DFT results

Formula & Symmetry & Functional & Remark & Result \\
\hline
MgPb2SnSe2S2 & P2/m & BLYP & - & orientationally averaged effective hole mass (harmonic average) 0.100 m₀ \\
MgPbAsP & I2_12_12_1, #24 & AK13 & - & orientationally averaged effective hole mass (harmonic average) 0.291 m₀ \\
ordered Sn0.5GeSi1.5N4 & R-3m, #166 & DFT (PBEsol) & - & orientationally averaged effective hole mass (harmonic average) 1.142 m₀; shear modulus (VRH average) 182.9 GPa; Young's modulus (Voigt–Reuss–Hill average) 439.9 GPa; stiffness matrix element C11 522.7 GPa; stiffness matrix element C12 128.5 GPa \\
ordered Ga0.5Al0.5As0.75Sb0.25 & Cmm2, #35 & DFT (r2SCAN) & - & orientationally averaged effective hole mass (harmonic average) 0.170 m₀; shear modulus (VRH average) 41.76 GPa; Young's modulus (Voigt–Reuss–Hill average) 104.0 GPa; isotropic Poisson ratio (VRH) 0.245; empirically predicted hardness HV 6.306 GPa \\
Na2CdGeSe2S2 & C2 & DFT-LDA & - & orientationally averaged effective hole mass (harmonic average) 0.783 m₀ \\
Al3As3Si3SeS2 & P31m, #157 & rVV10 & - & orientationally averaged effective hole mass (harmonic average) 0.353 m₀; shear modulus (VRH average) 19.82 GPa; Young's modulus (Voigt–Reuss–Hill average) 49.91 GPa; maximum phonon frequency at Γ (simulation cell) 481.9 cm⁻¹; excess enthalpy over a mechanical mixture of P3m1 AlAsSiS and P3m1 AlAsSiSe -1.749 meV per atom; isotropic Poisson ratio (VRH) 0.259 \\
In2Ga2TeSe2S & Cm & HSE06+D3(BJ) & - & orientationally averaged effective hole mass (harmonic average) 0.312 m₀; shear modulus (VRH average) 19.95 GPa; Young's modulus (Voigt–Reuss–Hill average) 49.59 GPa; maximum phonon frequency at Γ (simulation cell) 299.1 cm⁻¹; excess enthalpy over a mechanical mixture of Cm In4TeSe2S and Cm Ga4TeSe2S 12.18 meV per atom; isotropic Poisson ratio (VRH) 0.243 \\
MgCu2SiS2Se2 & C2, #5 & EV93 & - & orientationally averaged effective hole mass (harmonic average) 0.673 m₀ \\
Pb3ZnSTe2Se & Pm, #6 & DFT (PBEsol) & - & orientationally averaged effective hole mass (harmonic average) 0.248 m₀; shear modulus (VRH average) 15.35 GPa; Young's modulus (Voigt–Reuss–Hill average) 39.68 GPa; maximum phonon frequency at Γ (simulation cell) 217.4 cm⁻¹; excess enthalpy over a mechanical mixture of Amm2 Pb3ZnSTe3 and Amm2 Pb3ZnSSe3 12.72 meV per atom; isotropic Poisson ratio (VRH) 0.293 \\
Li2SiTe3 & Cc, #9 & DFT-LDA & - & orientationally averaged effective hole mass (harmonic average) 0.448 m₀ \\
LuHBr2 & P6_3/mmc, #194 & MS-PBEl & - & orientationally averaged effective hole mass (harmonic average) 1.262 m₀ \\
ordered Mg2NCl0.5I0.5 & R-3m, #166 & DFT (PBEsol) & - & orientationally averaged effective hole mass (harmonic average) 0.330 m₀; shear modulus (VRH average) 49.07 GPa; Young's modulus (Voigt–Reuss–Hill average) 122.0 GPa; stiffness matrix element C11 199.5 GPa; stiffness matrix element C12 44.48 GPa \\
ordered Hf0.25Zr0.75IrAs & P-43m, #215 & DFT (r2SCAN) & - & orientationally averaged effective hole mass (harmonic average) 0.177 m₀; maximum phonon frequency at Γ (simulation cell) 249.8 cm⁻¹; excess enthalpy over a mechanical mixture of F-43m ZrIrAs and F-43m HfIrAs -0.366 meV per atom \\
K2MoOBr5 & I4mm & DFT (r2SCAN) & - & orientationally averaged effective hole mass (harmonic average) 2.052 m₀; highest spin magnetic moment among all atomic sites 0.481 μB \\
ordered AlAs0.4Sb0.6 & I-4m2, #119 & DFT (r2SCAN) & - & orientationally averaged effective hole mass (harmonic average) 0.233 m₀ \\
BeMgSe2 & P-4m2, #115 & DFT (PBEsol) & - & orientationally averaged effective hole mass (harmonic average) 0.445 m₀; shear modulus (VRH average) 25.38 GPa; Young's modulus (Voigt–Reuss–Hill average) 66.87 GPa; stiffness matrix element C11 104.5 GPa; stiffness matrix element C12 24.25 GPa \\
Y2GeBrCl & C2/m, #12 & r²SCAN+D3(BJ) & doubtful: the gap is so narrow that the bands may be inverted & orientationally averaged effective hole mass (harmonic average) 0.567 m₀ \\
BaCoAsO6 & P312, #149 & DFT (r2SCAN) & - & orientationally averaged effective hole mass (harmonic average) 1.658 m₀; highest spin magnetic moment among all atomic sites 1.340 μB \\
MgLu2TiO6 & R-3, #148 & HLE16 & - & orientationally averaged effective hole mass (harmonic average) 1.142 m₀ \\
FrBa2F5 & I4/mmm, #139 & r²SCAN+SOC & doubtful & orientationally averaged effective hole mass (harmonic average) 1.538 m₀ \\
CaSn2Se3 & P-3m1, #164 & DFT-LDA & doubtful: the gap is so narrow that the bands may be inverted & orientationally averaged effective hole mass (harmonic average) 0.151 m₀ \\
PbB2HfO6 & R-3, #148 & DFT (r2SCAN) & - & orientationally averaged effective hole mass (harmonic average) 1.681 m₀ \\
CsTiO6Cl & P312, #149 & r²SCAN+D3(BJ) & doubtful & orientationally averaged effective hole mass (harmonic average) 3.072 m₀ \\
NaLiZrF6 & P312, #149 & DFT (PBEsol) & doubtful & orientationally averaged effective hole mass (harmonic average) 8.048 m₀ \\
ScAgS2 & C2 & DFT (r2SCAN) & - & orientationally averaged effective hole mass (harmonic average) 0.625 m₀ \\
SbNSe & P2_1/c, #14 & rVV10 & - & orientationally averaged effective hole mass (harmonic average) 0.303 m₀; maximum phonon frequency at Γ (simulation cell) 2284 cm⁻¹; isotropic Poisson ratio (VRH) 0.264 \\
CaCd2ZnO4 & Imma, #74 & DFT (r2SCAN) & doubtful & orientationally averaged effective hole mass (harmonic average) 0.836 m₀ \\
YAsS2 & Cm, #8 & DFT (r2SCAN) & - & orientationally averaged effective hole mass (harmonic average) 1.080 m₀; shear modulus (VRH average) 15.09 GPa; Young's modulus (Voigt–Reuss–Hill average) 38.27 GPa; isotropic Poisson ratio (VRH) 0.268; longitudinal sound velocity vl (polycrystalline) 3.723 km/s \\
ordered In0.5Ga0.5I3 & C2, #5 & rVV10 & - & orientationally averaged effective hole mass (harmonic average) 1.096 m₀; shear modulus (VRH average) 7.83 GPa; Young's modulus (Voigt–Reuss–Hill average) 20.28 GPa; isotropic Poisson ratio (VRH) 0.295 \\
K2Li2ZrSe4 & C2/m, #12 & r²SCAN+D3(BJ)-ATM & doubtful & orientationally averaged effective hole mass (harmonic average) 0.608 m₀ \\
Ag2HgSiSeTe3 & Cm, #8 & r²SCAN+D3(BJ) & - & orientationally averaged effective hole mass (harmonic average) 0.190 m₀ \\
K6OTe2 & Fm-3m, #225 & DFT (PBEsol) & - & orientationally averaged effective hole mass (harmonic average) 0.635 m₀; shear modulus (VRH average) 8.93 GPa; Young's modulus (Voigt–Reuss–Hill average) 22.12 GPa; stiffness matrix element C11 27.42 GPa; stiffness matrix element C12 7.39 GPa \\